DFT results

formula; symmetry; method; result
O3-NaRhO2; R-3m; DFT-r2SCAN; "field gradient Vzz (O) -4.32 ×10²¹ V/m²; field gradient's asymmetry (O) 0.00; quadrupole coupling size (O) 2.67 MHz; highest NQR line (O) 0.802 MHz"
NiRh2Sc3; P4/mmm; DFT-r2SCAN; "field gradient Vzz (Ni) 0.64 ×10²¹ V/m²; field gradient's asymmetry (Ni) 0.00; quadrupole coupling size (Ni) 2.51 MHz; highest NQR line (Ni) 1.26 MHz; field gradient Vzz (Rh) 1.79 ×10²¹ V/m²; field gradient's asymmetry (Rh) 0.00"
As2AuPdSr2; P-6m2; DFT-r2SCAN; "field gradient Vzz (Sr) -1.18 ×10²¹ V/m²; field gradient's asymmetry (Sr) 0.00; quadrupole coupling size (Sr) 8.69 MHz; highest NQR line (Sr) 1.45 MHz"
BeLuS3Tl; Cmcm; DFT-r2SCAN; "field gradient Vzz (Be) -0.35 ×10²¹ V/m²; field gradient's asymmetry (Be) 0.44; quadrupole coupling size (Be) 0.442 MHz; highest NQR line (Be) 0.228 MHz"
FrRu2O8; R-3m; DFT-r2SCAN; "field gradient Vzz (Fr) -5.57 ×10²¹ V/m²; field gradient's asymmetry (Fr) 0.00; field gradient Vzz (Ru) -2.22 ×10²¹ V/m²; field gradient's asymmetry (Ru) 0.00; quadrupole coupling size (Ru) 24.7 MHz; highest NQR line (Ru) 7.42 MHz"
F7K2TlZn2; I4/mmm; DFT-r2SCAN; "field gradient Vzz (K) -1.07 ×10²¹ V/m²; field gradient's asymmetry (K) 0.00; quadrupole coupling size (K) 1.56 MHz; highest NQR line (K) 0.779 MHz; field gradient Vzz (Tl) 1.22 ×10²¹ V/m²; field gradient's asymmetry (Tl) 0.00"
C14H6Ag2N2O10U; P-1; r2SCAN+rVV10; "field gradient Vzz (U) 101 ×10²¹ V/m²; field gradient's asymmetry (U) 0.13"
Co4GaGe3; R3; DFT-r2SCAN; "field gradient Vzz (Ga) -5.34 ×10²¹ V/m²; field gradient's asymmetry (Ga) 0.00; quadrupole coupling size (Ga) 22.1 MHz; highest NQR line (Ga) 11.0 MHz; field gradient Vzz (Ge) -7.66 ×10²¹ V/m²; field gradient's asymmetry (Ge) 0.14"